Simulation summary

clean Co(0001) surface, surface Co atom (bonded to 9 Co, and to C of the adsorbate; level with the adsorbate-free surface's top heavy atom; one of 8 alike) beside the adsorbed product of the step AlMe* → Al* + Me* (earlier: AlMe3 monomer dissociates at its bond to Me, then the fragment gives Me to the face), coverage 1.19 per nm² by RPBE ΔSCF on r2SCAN+rVV10 geometries (remark: its lab check passed, but had no case like this; its calibration, in a metal, may not carry over; the product may have lower forms; about the mean of a spin-split line) => Co 2p3/2 core-level binding energy (CLBE, Fermi-level reference, aligned to one measured peak) 778.15 eV